DFT results

## YAlTeO6 (space group No. 163), point defect Va_O
r2SCAN with HSE06 band edges results
remark: further charges may be stable
number of unpaired electrons (q = +2): 0.00
number of unpaired electrons (q = +1): 1
number of unpaired electrons (q = 0): 0.00

## Hf0.875Sn0.125O2 (space group No. 14), randomly mixed alloy
r2SCAN results
atomic volume: 12 Å^3/atom

## tilasite (CaMg(AsO4)F), point defect Va_As
r2SCAN with HSE06 band edges results
ε(3−/4−) − Ev: 5.17 eV
Ec − ε(3−/4−): 1.14 eV
ε(4−/5−) − Ev: 5.64 eV
Ec − ε(4−/5−): 0.67 eV

## (100)-oriented K2NiF4-type Sr2MnO4 surface, terminated by Sr2MnO4 over Sr2MnO4, from the bulk band edges
HSE06 results
CBM depth below vacuum: 2.8 eV

## Sr6TiO8 (space group No. 225), point defect Va_O, site 24e at 0.2 0 0
HSE06 results
remark: further charges may be stable
ε(2+/+) − Ev: 2.86 eV
Ec − ε(2+/+): 1.89 eV
ε(+/0) − Ev: 3.99 eV
Ec − ε(+/0): 0.76 eV

## (130)-oriented BaPbSi2O6 surface (space group No. 63), terminated by 2 O (out of Si2O2) over O, 2 Si (out of Si2O2) and Pb, from the bulk band edges
r2SCAN results
CBM depth below vacuum: 2.0 eV

## BaIr2Cu (space group R3m), (0001) surface, ending in Ba over Ir
r2SCAN results
E_vac − EF: 2.7 eV

## α-quartz germania (space group No. 152), (Si_Ge–Va_Ge) defect complex
HSE06 results
remark: the host may rearrange around Si_Ge–v_Ge(-2); Si_Ge–v_Ge can rearrange into a lower defect; v_Ge can rearrange into a lower defect
binding energy Eb for (Si_Ge–Va_Ge)′′ from Si_Ge^× + Va_Ge′′ (energy cost of separating the pair): -0.16 eV

## bismuth(III) selenide (Bi2Se3) (space group No. 12), point defect Zr_Bi, site 4i at 0.23 0 0.7, in the growth that favours it most
r2SCAN+rVV10 with HSE06 band edges results
E_form (EF at midgap): 0.43 eV

## (01-12)-oriented Ca3IrO6 surface (space group No. 148), terminated by CaO2 over Ca, from the bulk band edges
r2SCAN results
ionization potential (IP): 4.4 eV

## (001)-oriented AgInAl4Se8 surface (space group No. 5), terminated by AgAlSe2 over AlSe, from the bulk band edges
HSE06 results
CBM depth below vacuum: 5.4 eV

## wurtzite cadmium selenide, point defect Cr_Cd
r2SCAN+rVV10 with HSE06 band edges results
300 K emission peak width (FWHM) for capture of a CBM electron by the +1 charge state: 0.30 eV